Simulation summary

ZnBi2O4 (zinc bismuth oxide) (C2/m) was studied in MACE-MPA-0 (machine-learned potential), where its frequency of the lowest Γ-point optical mode (negative values denote imaginary frequencies) equals -83.88 cm-1.
Cd5Zn2Se2Te5 (R3m) was studied in SevenNet-0 (machine-learned potential), where its frequency of the lowest Γ-point optical mode (negative values denote imaginary frequencies) equals 16.02 cm-1.
CsSiS3 (P-1) was studied in PET-OMat-S (machine-learned potential), where its frequency of the lowest Γ-point optical mode (negative values denote imaginary frequencies) equals 47.81 cm-1.
Within rVV10, C4H5PO4S (P-1) is found to have a frequency of the lowest Γ-point optical mode (negative values denote imaginary frequencies) of 46.96 cm-1.
HfZnGa2 intermetallic (P4/mmm) was studied in MACE-MPA-0 (machine-learned potential), where its frequency of the lowest Γ-point optical mode (negative values denote imaginary frequencies) equals 105.6 cm-1.
Within BLYP, Hf4GaS8 (hafnium gallium sulfide) (F-43m) is found to have a frequency of the lowest Γ-point optical mode (negative values denote imaginary frequencies) of 56.39 cm-1.
Within DFT (PBEsol), willemite-II silicon nitride is found to have a frequency of the lowest Γ-point optical mode (negative values denote imaginary frequencies) of 273.1 cm-1, an ε_∞ (isotropic average) of 4.732, a directionally averaged long-wavelength refractive index of 2.175 and a double refraction (n_e − n_o) of 0.000. Measurements on Si3N4 (amorphous) find a refractive index of 2.05 (298 K). Measurements on Si3N4 (phase not stated) find an electronic permittivity of 4.
C6H8N2 (P21/c) was studied in PET-MAD-S 1.6+D3(BJ) (machine-learned potential), where its frequency of the lowest Γ-point optical mode (negative values denote imaginary frequencies) equals 71.45 cm-1.
Within DFT (PBEsol), In3GaAsSb3 (R3m) is found to have a frequency of the lowest Γ-point optical mode (negative values denote imaginary frequencies) of 29.17 cm-1.
ordered Ba0.25Ca0.75S (Cmmm) was studied in PET-OMat-S (machine-learned potential), where its frequency of the lowest Γ-point optical mode (negative values denote imaginary frequencies) equals 87.59 cm-1.
Within MACE-MPA-0 (machine-learned potential), Nb4ZrC3 (niobium zirconium carbide) (P63/mmc) is found to have a frequency of the lowest Γ-point optical mode (negative values denote imaginary frequencies) of 19.36 cm-1.
K2BaSiSe4 (I-42m) was studied in DFT (PBEsol), where its frequency of the lowest Γ-point optical mode (negative values denote imaginary frequencies) equals -33.98 cm-1.
Within DFT (PBEsol), Ba2Cu2Cd2S5 (barium copper cadmium sulfide) (C2/m) is found to have a frequency of the lowest Γ-point optical mode (negative values denote imaginary frequencies) of 35.50 cm-1.
Within PET-OMat-S (machine-learned potential), Ti3Pb (Pm-3m) is found to have a frequency of the lowest Γ-point optical mode (negative values denote imaginary frequencies) of 129.0 cm-1.
Within DFT-LDA, Cs2AgCoCl6 (cesium silver cobalt chloride) (P-3m1) is found to have a frequency of the lowest Γ-point optical mode (negative values denote imaginary frequencies) of 44.10 cm-1.
Within SevenNet-0 (machine-learned potential), SrReF6 (R-3m) is found to have a frequency of the lowest Γ-point optical mode (negative values denote imaginary frequencies) of -49.54 cm-1.
Ni3Se (nickel selenide) (Cmcm) was studied in MACE-MPA-0 (machine-learned potential), where its frequency of the lowest Γ-point optical mode (negative values denote imaginary frequencies) equals -114.7 cm-1.
Within MACE-MPA-0 (machine-learned potential), Ta6FeC3S6 (C2/m) is found to have a frequency of the lowest Γ-point optical mode (negative values denote imaginary frequencies) of 96.54 cm-1.
Within DFT (PBEsol), WCd6 (Fm-3m) is found to have a frequency of the lowest Γ-point optical mode (negative values denote imaginary frequencies) of 46.30 cm-1.
Within PET-OMat-S (machine-learned potential), Cu7In intermetallic (Fm-3m) is found to have a frequency of the lowest Γ-point optical mode (negative values denote imaginary frequencies) of 72.73 cm-1.
Within r2SCAN+D3(BJ), Na2H11PO8 (Pmn21) (uniaxial [100] strain of -1.5%) is found to have a frequency of the lowest Γ-point optical mode (negative values denote imaginary frequencies) of 54.11 cm-1.
VAg6In intermetallic (P4/mmm) was studied in MACE-MPA-0 (machine-learned potential) (remark: not the ground state), where its frequency of the lowest Γ-point optical mode (negative values denote imaginary frequencies) equals 65.00 cm-1.
NbIrSi (F-43m) was studied in PET-OMat-S (machine-learned potential), where its frequency of the lowest Γ-point optical mode (negative values denote imaginary frequencies) equals 236.8 cm-1.
Mg2PtO4 (magnesium platinum oxide) (Cmmm) was studied in MACE-MPA-0 (machine-learned potential), where its frequency of the lowest Γ-point optical mode (negative values denote imaginary frequencies) equals 127.1 cm-1.